| crystal | space group | functional | mean atomic volume [A^3/atom] |
|---|---|---|---|
| Ni₃Ag₃Sn₂ | P6̄m2, no. 187 | SevenNet-l3i5 (machine-learned potential) | 16.2 |
| GeSi9 | R3m | HISS | 20.1 |
| Mg₂AlGa₃O₈ | Cm, no. 8 | PBEsol | 9.2 |
| Al₃BPAsSb₂ | Amm2, no. 38 | r2SCAN | 22.9 |